The band of the skeletal bend at CH bonded to two C and Hf (mixed with the bend of CH bonded to two C and Hf; skeletal bend at Hf bonded to five C and three O; the higher in wavenumber of 2 such; 2 modes per cell) at the reacting site after the step O-Hf(C5H5)(NMe2)(OH)* + H2O → O-Hf(C5H5)(OH)2* + HNMe2 (earlier: HfCp(NMe2)3 binds at O-H and loses NMe2 as HNMe2, then H2O replaces the grafted group's NMe2 with OH, releasing HNMe2) on α-cristobalite SiO₂(101) with a single-silanol density of 4.9 nm⁻² (simulation cell of 1.6 nm²) was studied in r2SCAN+rVV10 (remark: such values missed their lab check in r2SCAN+rVV10; the product may have lower forms), where its harmonic wavenumber (intensity-weighted mean) equals 861 cm-1.